Computed values

Calculations on CaRhF5 (C2/c) (element: Rh) with PBEsol+U+V (U and V by linear response) yield a largest moment of an atom by PBEsol+U+V of 0.00 μB.